First-principles data

intergranular copper diffusion along the Σ3(112)[1-10] symmetrical tilt boundary in fcc rhodium was studied in RPBE (remark: the same calculation in r2SCAN missed its lab check), where its segregation energy from its most stable site in bulk Rh (negative if bound) equals -0.12 eV.